compound	symmetry	case	method	net magnetic moment μ [μ_B/atom]
Cu2MoCl6	R3	sheet, 2 layers	MS0	0.22
CaCoMnGe2	I-4m2, #119	(100) face, film thickness 3.9 Å	PBEsol+SOC	0.79